Compound & Symmetry & System & Theory & Remark & Result \\
\hline
amorphous In-Ga-O with In:Ga = 1:2 & - & O atom (bonded to 1 In and 3 Ga; 3.57 Å from the defect) at interstitial H (charge -1; as a hydroxyl; nearest metals Ga at 2.3 Å, Ga at 2.5 Å, In at 2.7 Å, Ga at 2.9 Å and In at 3.1 Å) & LAK on r²SCAN geometries & such values missed their lab check; a learned potential made the glass; metals trap two of the electrons, and in HSE06 such forms are almost never as stable as charge +1 & ¹⁷O quadrupole coupling C_Q (eQV_zz/h) 3.25 MHz \\
HCOOH adsorbate on hydroxylated hexagonal wurtzite ZnO(10$\bar{1}$0) with surface densities of 3.0 nm⁻² terminal OH, 3.0 nm⁻² bridging OH and 3.0 nm⁻² H$_{2}$O & - & coverage 0.75 per nm², reacted: split into CHO2 (on Zn) and H (on O), 1 O-H bond opened & RPBE-D3//r²SCAN+rVV10 & not checked against measurements; other products may be lower & reactive adsorption energy E$_{ads}$ vs. gas-phase adsorbate (more negative = stronger binding) -0.82 eV \\
reaction Ta((CH3)3CN)N* → TaN* + (CH3)3CN* on N-terminated ε-TaN(10-11) & - & - & harmonic transition-state theory on r²SCAN+rVV10//rev-vdW-DF2 & the same calculation in rev-vdW-DF2 missed its lab check on barriers; no saddle, and the path may rise further & log10(k$_{f}$/s⁻¹) at 200 °C -1.7; log10(k$_{f}$/s⁻¹) at 300 °C 0.7; log10(k$_{f}$/s⁻¹) at 400 °C 2.4; log10 of the reverse reaction rate per site in s⁻¹ at unit coverages and 300 °C -1.0 \\
amorphous Al2O3 with 7.2 OH per nm² & - & reaction O-H* + WF6 → O-WF5* + HF, 1.11 nm² cell, gas at 10 Pa & transition-state theory on optB88-vdW//r²SCAN+rVV10 & r2SCAN+rVV10 missed its lab check on sticking probabilities; a higher saddle may lie on the way; includes a surface proton's move; one patch of a glass that a learned potential made; other bonds change too; the slab has a lower form & log10 of the net turnover frequency in s⁻¹ at 150 °C, neglecting competing reactions 2.2; log10 of the net turnover frequency in s⁻¹ at 250 °C, neglecting competing reactions 3.9; log10 of the net turnover frequency in s⁻¹ at 350 °C, neglecting competing reactions 3.6; log10 of the net turnover frequency in s⁻¹ at 450 °C, neglecting competing reactions 3.1 \\
layered hexagonal (held flat) ZnO with Be on 16.7% of the cation sites & - & stress-free, one quasi-random Zn40Be8O48 cell & r²SCAN+rVV10 & not checked against measurements & a-axis length 3.265 angstrom; cell parameter c 4.602 angstrom \\
otherwise adsorbate-free Si(001)-(2×1) & - & reaction SiCl3* → SiCl2* + Cl* (decomposition of an adsorbed fragment; the group's Cl moves to a surface Si atom that is two bonds from its site, and its Si atom bonds to a surface Si atom that is two bonds from its site) at the two atoms of one dimer (Si-SiCl3 and Si-Cl), surface cell area 2.36 nm² & transition-state theory on HSE06-D3(BJ)//r²SCAN+rVV10 & r2SCAN+rVV10 missed its lab check on barriers; a state with two lone dangling bonds may have a lower, spin-polarized form & common logarithm of the reaction rate constant over the barrier (s⁻¹) at T = 400 °C 6.2; common logarithm of the reaction rate constant over the barrier (s⁻¹) at T = 600 °C 7.8; common logarithm of the reaction rate constant over the barrier (s⁻¹) at T = 800 °C 8.7; common logarithm of the reaction rate constant over the barrier (s⁻¹) at T = 1000 °C 9.4 \\
HfSiO4 & I41/amd & vacancy of O next to interstitial H, in its lowest form at each charge & HSE06 & the supercell may bias an open shell's anisotropy; a doubtful electronic state; not checked against measurements & CTL (-2/-3) referenced to the valence band edge, cell volume changed hydrostatically by -1.5% 6.580 eV; CTL (-2/-3) referenced to the valence band edge, cell volume changed hydrostatically by +1.5% 6.450 eV; thermodynamic transition level ε(-2/-3) relative to the valence band maximum under -2% biaxial strain in the (001) plane 6.625 eV; thermodynamic transition level ε(-2/-3) relative to the valence band maximum under +2% biaxial strain in the (001) plane 6.389 eV; Fermi level above E$_{V}$ at which the stable charge state changes between -2 and -3, for the lowest-energy defect orientation at -1% strain under uniaxial stress along [100] 6.548 eV; Fermi level above E$_{V}$ at which the stable charge state changes between -2 and -3, for the lowest-energy defect orientation at +1% strain under uniaxial stress along [100] 6.492 eV \\
hydroxylated ZrO$_{2}$($\bar{1}$11) in the monoclinic phase, with 4.5 bridging OH/nm² & - & tetrakis(dimethylamido)hafnium adsorbed on a full inhibitor layer of ethanol (bound by EtOH + OH* → C2H5O* + H2O; 4.5 per nm²), 1.33 nm² surface unit cell & HSE06-D3(BJ)//r²SCAN+rVV10 & not checked against measurements & molecular ΔE$_{ads}$ (negative for binding) -0.73 eV \\
on Ir(211), the step SiH$_{3}$OC(CH$_{3}$)(CHC(CH$_{3}$)(O))(a) → acac(a) + SiH$_{3}$(a) & - & acac: acetylacetonate & harmonic transition-state theory on RPBE//rev-vdW-DF2 & the path may rise further; the barrier may be far too high, as the path may not begin at the reactant's lowest pose; it probably has a faster way to split; only an estimate, as no saddle converged; a reactant or product has no intact minimum; further bonds break past the saddle & log10 of the reaction probability per incident gas molecule at 300 °C -0.6 \\
Ru(0001) (clean surface) & - & C atom (in C4H4S; bonded to H and C, and to 3 Ru of the surface) of reacted thiophene (rearranged), surface concentration Γ = 0.99 nm⁻² & PBEsol ΔSCF on r²SCAN+rVV10 geometries & its lab check passed, but had no case like this; other products may be lower & Fermi-referenced C 1s XPS binding energy calibrated to a single measured peak 284.33 eV \\
(3-aminopropyl)triethoxysilane adsorbed on hydroxylated anatase TiO2(001), with 4.7 terminal OH per nm² & - & adsorbed without dissociation, 0.78/nm² & RPBE-D3//r²SCAN+rVV10 & not checked against measurements; the real surface's reconstruction is left out & adsorption energy E$_{ads}$ (negative = exothermic) -1.81 eV \\
H_i in a-Ga-Zn-O (Ga:Zn = 5:1) & - & sample #2, 174 atoms & r²SCAN + transition-state theory & a learned potential made the glass; the activation energy is too high, to judge by measurements & activation energy of diffusion for the defect in the +1 charge state, 100–400 °C 0.86 eV; log10 of the frequency factor D$_{0}$ for diffusion in cm²/s, charge +1, 100–400 °C -2.6 \\
the reaction SiOC(CH3)(CHC(CH3)(O))* → acac* + Si* on Ni/Si-terminated NiSi(111) & - & acac: acetylacetonate & r²SCAN+rVV10//rev-vdW-DF2 & not checked against measurements; the surface itself rearranges & reaction energy relative to isolated adsorbed species, without coadsorbate interactions -0.75 eV \\
bare Cu(111) slab & - & reaction [C8H20NSi]* + HfCp(NMe2)3 → NMe2* + [C8H20NSi]Hf(C5H5)(NMe2)2* (HfCp(NMe2)3 = (cyclopentadienyl)tris(dimethylamido)hafnium) at a full inhibitor layer of butyl(dimethylamino)dimethylsilane (bound by SiMe2(nBu)(NMe2) → SiC8H20N* + ½ H2; 1.3 per nm²), 1.48 nm² periodic slab, gas held at 10 Pa & transition-state theory on r²SCAN+rVV10 & not checked against measurements; a structure isn't fully relaxed; from a constrained structure, not a true saddle; with estimated vibrations & log10(A / s⁻¹) for the reaction from the adsorbed state at 250 °C 12.7; log10[k(250 °C)/s⁻¹] for the adsorbed precursor state reacting -13.5 \\
InHg$_{10}$Ba$_{3}$ & Immm & r2SCAN-relaxed structure, a < b < c & HSE06 & - & ⟨v$_{F}$⟩ 6.08 ×10⁵ m/s \\
interstitial Ni impurity in carbon-doped silicon oxide (SiCOH) with 2 CH3 per 3 Si & - & charge: 0, configurational average over supercells & r2SCAN & the glass is a bond-switching model; a saddle is unconfirmed & Bader charge of Ni at the transition state of migration 0.18 e; N↑ − N↓ at the saddle point of migration 0 μB; minimum Ni–neighbour separation at the saddle point of the migration path 1.65 angstrom; host strain energy at the saddle point of the hop 0.81 eV \\
β-Si$_{3}$N$_{4}$(0001) surface terminated with 6.0 OH nm⁻² and 6.0 NH nm⁻² & - & tricarbonyl(trimethylenemethane)ruthenium adsorbed on a full inhibitor layer of (dimethylamino)trimethylsilane (bound by SiMe3(NMe2) + H* → SiC3H9* + C2H7N; 2.0 per nm²), 1.50 nm² surface unit cell & rev-vdW-DF2//r²SCAN+rVV10 & not checked against measurements; the slab has a lower form & molecular ΔE$_{ads}$ (negative for binding) -0.36 eV \\
hydrogenated amorphous silicon carbonitride (SiCN:H) with 39% H (modelled as Si36N22C28H54) & - & reaction Si-H + NH3 → Si-NH2 + H2 of one molecule with one Si-H bond, at one 1.49 Å bond picked for a low product, with the attacked Si bonded to 1 H, 2 N and 1 C, and the leaving H to 1 Si, with the molecule beside it, before it reacts & r²SCAN+rVV10 & the glass is a bond-switching model & atoms-in-molecules (AIM) charge on the Si undergoing attack 2.91 e; AIM charge on the departing hydrogen atom -0.68 e; Bader charge of the nitrogen from the molecule -1.22 e; Bader charge on the transferred H atom 0.39 e \\
amorphous In-Ga-Zn oxide (In:Ga:Zn = 1:3:2) & - & 16 O atoms (those within 4 Å of the defect) at an O vacancy holding two H (charge 0; as two H on metals; the missing O was bonded to 2 In and 1 Ga; nearest metals In at 1.8 Å, Ga at 1.8 Å, In at 2.3 Å, Ga at 3.1 Å and Ga at 3.2 Å) & r2SCAN & not checked against measurements; a learned potential made the glass & mean initial-state ΔE$_{B}$(O 1s) relative to the same atoms with no defect 0.07 eV \\
reaction Si(OCH$_{3}$)$_{4}$(g) + SiH$_{4}$(g) → CH$_{3}$OSi(OCH$_{3}$)(SiH$_{3}$)OCH$_{3}$(g) + CH$_{3}$OH(g) & - & - & transition-state theory with Eckart tunneling on PW6B95-D3(BJ)//ωB97X-D3(BJ) & not checked against measurements & log₁₀[k$_{∞}$(100 °C)/(cm³ molec⁻¹ s⁻¹)] -48.7; log₁₀[k$_{∞}$(200 °C)/(cm³ molec⁻¹ s⁻¹)] -41.1; log₁₀[k$_{∞}$(300 °C)/(cm³ molec⁻¹ s⁻¹)] -36.1; log₁₀[k$_{∞}$(400 °C)/(cm³ molec⁻¹ s⁻¹)] -32.6 \\
fluorinated MgO(111), with 13.1 bridging F per nm² & - & recoil ejection of MgF from the surface, kick along the outward normal to the group MgF as a whole with ligands that it shared with its neighbours, which has 3 Mg-O, 2 Mg-F and 2 F-Mg bonds to the surface and whose Mg lies 0.96 Å below the highest atom, 0.91 nm² cell at 0 K & r2SCAN & not checked against measurements & unrelaxed binding energy of MgF (cost of removal as a neutral unit, all atoms fixed) 11.01 eV \\
hydrogenated amorphous silicon, with 10% H (modelled as H12Si108) & - & reaction Si-Si + HF → Si-F + H-Si of one molecule with one Si-Si bond, at one 2.43 Å bond picked for a low product, with the attacked Si bonded to 4 Si, and the leaving Si to 4 Si at angles of 62°, 91° and 119° to the bond, in the product & r²SCAN+rVV10 & a learned potential made the glass & atoms-in-molecules (AIM) charge on the Si undergoing attack 0.47 e; AIM charge on the departing silicon atom 0.68 e; Bader charge of the fluorine from the molecule -0.90 e; Bader charge on the transferred H atom -0.62 e \\
gaseous tris(acetylacetonato)iridium (Ir(acac)3) & - & Ir atom (bonded to 6 O), molecule in isolation & r²SCAN ΔSCF on r²SCAN+rVV10 geometries & its lab check passed, but lacked some of these elements; its calibration, in a metal, may not carry over; less sure for a transition metal in a compound & Ir 4f7/2 core-electron binding energy (CEBE) relative to vacuum after calibration to a single measured line 67.27 eV \\
gas-phase dissociative electron attachment e⁻ + InMe(SiH3) → InMe⁻ + SiH3 & - & - & B2GP-PLYP-D3(BJ)//ωB97X-D3(BJ) & not checked against measurements & 0 K thermochemical limit for the reaction 0.96 eV \\